Simulation summary

| crystal | symmetry | case | method | remark | DFT-r2SCAN energy of side-by-side H$_2$ dissociation products [eV] |
|---|---|---|---|---|---|
| CaZnSi (calcium zinc silicide) | No. 187 | (0001) face | r2SCAN | on (0001), next to Ca and Si | -0.79 |
| YNiGe$_2$ (yttrium nickel germanide) | No. 63 | (131) face | r2SCAN | on (131), next to Ni and Y | -0.28 |
| Sc$_4$ZrO (scandium zirconium oxide) | No. 12 | (31-2) face | r2SCAN | on (31−2), next to Sc and Zr | -1.99 |
| MgZrZn2 | P4/mmm | (100) surface | r2SCAN | on the ZrZn side of (100), next to Zn and Zr | -1.57 |
| Y3AlN2 | P63/mmc | (10-10) surface | r2SCAN | on (10−10), next to Al and Y | -1.27 |
| ordered Zr$_{0.2}$Ti$_{0.8}$C | No. 87 | (001) face | r2SCAN | on (001), next to C | -1.11 |
| Zn$_2$PN$_3$ | No. 36 | (100) face | r2SCAN | on (100), next to N and Zn | -0.47 |
| ThFe2Co3 | Cmmm | (110) surface | r2SCAN | on the Co side of (110), next to Co and Fe | -1.30 |
| InRu$_2$O$_6$ (indium ruthenium oxide) | No. 164 | (0001) face | r2SCAN | on (0001), next to In and O | -1.54 |
| La$_3$ScO (lanthanum scandium oxide) | No. 221 | (100) face | r2SCAN | on the LaSc side of (100), next to La and Sc | -1.59 |
| Ta4CN | C2/m | (111) surface | r2SCAN | on (111), next to Ta | -1.22 |
| Sc$_6$FeSb$_2$ (scandium iron antimonide) | No. 189 | (10-10) face | r2SCAN | on (10−10), next to Sc | -2.00 |